HfTi4Al intermetallic [Cmmm, No. 65]; r2SCAN; lightness (L*) 80; colour parameter a* 0.00; CIELAB yellow-blue coordinate b* 3; CIELAB chroma C* 3
BaSr2TeO6 [R-3, No. 148]; r2SCAN shifted to the HSE06 gap; absorption threshold for vertical transitions at α = 1 μm⁻¹ 5.68 eV; theoretical E_onset − E_g 0.70 eV; absorption threshold for vertical transitions at α = 10 μm⁻¹ 6.17 eV; direct absorption coefficient at 589 nm 0.00 per μm; maximum theoretical PV efficiency for a 0.5-micrometer-thick absorber (direct absorption only) 0.0 %
thallium samarium telluride (Tl9SmTe6) [I4/m, No. 87]; r2SCAN+rVV10; heat of formation -0.58 eV/atom
barium samarium oxide (BaSm2O4) [Pnma, No. 62]; r2SCAN shifted to the HSE06 gap (remark: 4f levels left out); absorption threshold for vertical transitions at α = 1 μm⁻¹ 5.13 eV; theoretical E_onset − E_g 0.50 eV; absorption threshold for vertical transitions at α = 10 μm⁻¹ 6.06 eV; direct absorption coefficient at 589 nm 0.00 per μm; maximum theoretical PV efficiency for a 0.5-micrometer-thick absorber (direct absorption only) 0.0 %
Hf2ZrSn intermetallic [P4/mmm, No. 123]; r2SCAN; shortest Hf–Sn bond length 3.13 Å; shortest Hf–Zr bond length 3.13 Å
SrYIn intermetallic [P4/nmm, No. 129]; r2SCAN; shortest Y–In bond length 3.14 Å; shortest Sr–In bond length 3.36 Å
ZrRuRhZn intermetallic [Pmmm, No. 47]; r2SCAN; interband contribution to ε_2 at 3 eV 22; interband contribution to ε_2 at 5 eV 13
YPdSi [Imm2]; r2SCAN; ρ × λ (worst axis) 55.5 ×10⁻¹⁶ Ω m²